{"formula": "(010)-oriented AlGa3As2Sb2 surface", "sg": "Cm", "case": "6.3 Å thick film", "xc": "hybrid DFT (HSE06)", "calculated energy gap [eV]": 0.67}
{"formula": "Pd2AuZn", "sg": "Fm-3m", "case": "(110) surface, 8.8 Å film", "xc": "hybrid DFT (HSE06)", "calculated energy gap [eV]": 0.00}
{"formula": "(010)-oriented Zn2Fr2Te3 surface", "sg": "C2/m", "case": "6.7 Å thick film", "xc": "hybrid DFT (HSE06)", "remark": "doubtful: the cell's symmetry or starting geometry may have kept it from a lower structure", "calculated energy gap [eV]": 2.16}
{"formula": "NiSeO3", "sg": "Pnma", "case": "(100) surface, 8.8 Å film", "xc": "HISS", "remark": "not the ground state", "calculated energy gap [eV]": 4.42}